formula; space group; functional; K0 [GPa]
Ta2W3GeSi9; I4mm, No. 107; r²SCAN+rVV10; 216
OsPt7BeSi3; R3m, No. 160; DFT (r2SCAN); 231
CdIn; R-3m, No. 166; r²SCAN+rVV10; 50
Ba3NiO4; P42/mmc, No. 131; r²SCAN+U; 92
LuSc5Au6Sb8; I-4, No. 82; DFT (r2SCAN); 90
TbAu3In2; P63/mmc, No. 194; DFT-PBEsol; 104
RbWN2; Fd-3m, No. 227; DFT (r2SCAN); 123
LuScAl6; Fm-3m, No. 225; DFT (r2SCAN); 91
Tm5Pb2Ge2; Cmce; DFT (r2SCAN); 67
MnNiAs; P-62m, No. 189; DFT (r2SCAN); 118
NaPb2Zn2V3O12; I41/acd, No. 142; r²SCAN+U; 105
CoTiTa2O8; C2/m, No. 12; r²SCAN+U; 211